Calculations on SnSiO$_{4}$ (P2, monoclinic) with MACE-MPA-0 (machine-learned potential) yield a VRH shear modulus G of 19.02 GPa, a Young's modulus (Voigt–Reuss–Hill average) of 45.36 GPa, a Poisson's ratio (Voigt–Reuss–Hill average) of 0.193, a polycrystalline longitudinal sound velocity of 3.685 km/s, an aggregate shear-wave velocity V$_{S}$ of 2.274 km/s and a Debye temperature Θ$_{D}$ from the average sound velocity of 297.2 K.